DFT results

## cubic Ca3AlO (Pm-3m), (100) facet
r2SCAN results
remark: on the Ca2O side of (100), with the saddle 0.05 eV below the gas
Ea(NH3(g) dissociative adsorption, r2SCAN): 0.00 eV

## orthorhombic Ni5Al3 (Cmmm)
r2SCAN results
spin polarization of the current (negative for minority spin): 0.00 %
lowest Drude plasma frequency in any crystal direction: 3.38 eV
maximum directional plasma frequency ωp,max: 4.52 eV
bulk resistivity times mean free path, ρ0λ: 12.6 10⁻¹⁶ Ω m²
best-axis resistivity scaling figure of merit ρ0 × λ: 10.7 10⁻¹⁶ Ω m²
resistivity × electron MFP, worst axis: 18.6 10⁻¹⁶ Ω m²

## wurtzite-derived Mg2PN3, silicon at the phosphorus position
r²SCAN, against HSE06's band edges results
acceptor transition level relative to the valence band maximum: 0.74 eV
deepest defect transition level, from the nearer of the VBM and CBM: 0.74 eV

## L10 MnAl
r2SCAN results
mean atomic volume: 14.0 Å³/atom

## cubic Co7InN2 (Fm-3m), neutral nitrogen vacancy, N-rich
r2SCAN results
defect formation energy: 0.75 eV

## tetragonal ScCu3 (I4/mmm), (112) facet
the study of adsorption in HSE06+D4 (starting from r²SCAN's structures) results
S* adsorption energy ΔE_ads (hybrid DFT, HSE06+D4): -3.17 eV

## Be2Si2AsP3 (C2)
an optimally tuned hybrid (PBE-based, with a spin-orbit correction) results
calculated Eg^dir − Eg (optimally tuned hybrid): 0.12 eV

## cubic BaSr7Sn8F48 (Fm-3m)
r²SCAN0 results
calculated band gap: 9.60 eV

## C2N2 (Pbca)
a learned potential, on slabs that it relaxed and DFT didn't results
Wulff-averaged surface energy from slabs optimized by a machine learning interatomic potential without DFT relaxation: 0.10 J m⁻²
percentage area of the dominant form in the equilibrium habit, from slabs optimised with a machine-learned interatomic potential and not DFT: 43 %
flatness of the Wulff construction from slabs optimized with a machine-learned interatomic potential and not with DFT: 1.18
Wulff shape elongation (MLIP-relaxed slabs, no DFT relaxation): 1.24
ECS sphericity from MLFF-relaxed slabs without DFT relaxation: 0.93

## hexagonal Sc2InN (P63/mmc)
r2SCAN results
magnetization M: 0.00 Bohr magnetons per atom

## tetragonal LaNi2Si2 (I4/mmm), (001) facet
RPA, on RPBE's structures results
H adsorption energy (RPA): -0.11 eV
RPA adsorption energy of CO: -1.06 eV
E_ads(H) − E_ads(CO) (RPA): 0.96 eV

## TaRhSn (F-43m), (331) surface
r2SCAN results
remark: may be polar
surface energy σ: 2.30 J m⁻²